Calculated properties

r²SCAN+rVV10 predicts that the etch step H2O2(g) → H2O (near the surface, with no covalent bond to it) + O (on a further Ge and a further Si), with the surface's Ge-Si parted (the first reaction of H2O2 near the Si-Ge dimer bond of (*GeH)(*Si)2SiH) on H-terminated Si0.5Ge0.5(100)-(2×1) with one H per dimer atom (near the site: one Ge that starts bonded to H at 1.54, Si at 2.40, Si at 2.46 and Ge at 2.44 Å, 1.22 nm² cell) (remark: one random arrangement of the alloy) has a TS bond distance of the O–O bond cleaved in the reaction of 1.71 Å and a lower limit on the imaginary-mode frequency νi at the saddle point of 370 cm^-1. PBE0-D3(BJ)//ωB97X-D3(BJ) predicts that the gas-phase dissociative ionization e⁻ + SbH(tBu)2 → SbH(tBu)⁺ (rearranged) + tBu + 2 e⁻ (remark: not checked against measurements) has a thermochemical reaction threshold ΔE(0 K) of 9.39 eV. HSE06-D3(BJ)//r²SCAN+rVV10 with a ωB97M-V cluster correction predicts that the etch step (*Ge)(*GeH)2Ge(OH) + HF(g) → (*Ge)(*GeH)GeF(OH) + *GeH2 (HF breaking the Ge-Ge chain bond) on H-terminated Ge(110) (one H per surface Ge atom) (A_cell = 1.36 nm²) (remark: r2SCAN+rVV10 missed its lab check on barriers) has an intrinsic activation barrier (referenced to the adsorbed reactants) of 2.39 eV, a transition-state energy relative to the separated reactants of 1.88 eV and a reverse activation energy of 1.43 eV. r²SCAN ΔSCF on r²SCAN+rVV10 geometries predicts that a C atom (in C5HF6O2; bonded to O and 2 C, and to Ta of the surface; one of 2 alike) of reacted hexafluoroacetylacetone (enol) (split into C5HF6O2 (on Ta) and H (on Ta)) on bare θ-TaN(0001), ending in Ta (adsorbed at a surface density of 1.12 × 10¹⁴ per cm²) (remark: not checked against measurements; the surface is metastable, as it has a lower form; other products may be lower) has a core-level C 1s binding-energy shift (relative to C bonded to O and 2 C in gaseous Hhfac, a mean over 2 such atoms, after adding the adsorbate-free surface's work function) of -4.06 eV, an initial-state part of the C 1s shift (relative to C bonded to O and 2 C in gaseous Hhfac, a mean over 2 such atoms, after adding the adsorbate-free surface's work function) of -0.91 eV and a final-state (screening) part of the C 1s shift (relative to C bonded to O and 2 C in gaseous Hhfac, a mean over 2 such atoms, after adding the adsorbate-free surface's work function) of -3.15 eV.